We ran PBE on L12 FePd<sub>3</sub> (Pm-3m) and found that its electronic density of states at the Fermi level N(E<sub>F</sub>) is 0.654 states/eV per atom, its ⟨v<sub>F</sub>⟩ is 3.274 10⁵ m/s, its spin polarisation near the Fermi level is -44.46 % and its largest single-site spin moment (m<sub>max</sub>) is 3.621 μ_B. Measurements on FePd3 (Pm-3m) find an ordered moment of 2.7 μB (Cu3Au type, for Fe).
We ran GFN1-xTB (tight binding) on Si<sub>2</sub>CGe (R3m) (ε_[0001] = -3%, uniaxial) and found that its electronic density of states at the Fermi level N(E<sub>F</sub>) is 0.088 states/eV per atom, its strain energy per atom is 10.57 meV atom⁻¹ and its uniaxial normal stress (compression negative) is -6.863 GPa.
When CoSn (P63/mmc) is calculated with PBEsol, the electronic density of states at the Fermi level N(E<sub>F</sub>) is 0.756 states/eV per atom, the ⟨v<sub>F</sub>⟩ is 4.531 10⁵ m/s, the spin polarisation near the Fermi level is -34.67 % and the largest single-site spin moment (m<sub>max</sub>) is 0.884 μ_B.
We ran LDA on Zr3Sc (Pm-3m) (on the lattice of CeZr3) (remark: doubtful) and found that its electronic density of states at the Fermi level N(E<sub>F</sub>) is 1.766 states/eV per atom.
When PdPtCu<sub>6</sub> (Fm-3m) is calculated with PBE, the electronic density of states at the Fermi level N(E<sub>F</sub>) is 0.406 states/eV per atom.
We ran PBEsol on YInAlP3 (I4mm) and found that its electronic density of states at the Fermi level N(E<sub>F</sub>) is 0.369 states/eV per atom.
We ran vdW-DF-cx on Ba<sub>2</sub>TiNbO<sub>6</sub> (P4/mmm) (ε_[100] = +2%, uniaxial) and found that its electronic density of states at the Fermi level N(E<sub>F</sub>) is 0.205 states/eV per atom, its strain energy per atom is 4.623 meV atom⁻¹ and its uniaxial normal stress (compression negative) is 5.462 GPa.
When InS (P63/mmc) (started as wurtzite) is calculated with PBE+D3(BJ), the electronic density of states at the Fermi level N(E<sub>F</sub>) is 0.548 states/eV per atom, the ⟨v<sub>F</sub>⟩ is 5.395 10⁵ m/s and the relative total energy (P63/mmc phase taken as zero) is 196.4 meV atom⁻¹.
We ran rVV10 on SnWS<sub>3</sub>Se (P3m1) and found that its electronic density of states at the Fermi level N(E<sub>F</sub>) is 0.372 states/eV per atom.
When La2NiZnS6 (R-3) is calculated with BLYP, the electronic density of states at the Fermi level N(E<sub>F</sub>) is 0.360 states/eV per atom.
We ran PBE on WSeTe (P3m1) (at p = 2 GPa) and found that its electronic density of states at the Fermi level N(E<sub>F</sub>) is 0.310 states/eV per atom and its ⟨v<sub>F</sub>⟩ is 3.654 10⁵ m/s.
We ran AM05 on Cu<sub>7</sub>Zn (P2/m) and found that its electronic density of states at the Fermi level N(E<sub>F</sub>) is 0.277 states/eV per atom.